DFT results

1. Na2MoO4 [Cmcm], cell parameters taken from Na2CrO4: DFT-r2SCAN theoretical minimum direct band gap 4.771 eV; vs observed: unstrained Na2MoO4 (Fd-3m): optical gap = 4.57 eV (absorption edge from [F(R)hv]^2 plot, UV-Vis diffuse reflectance)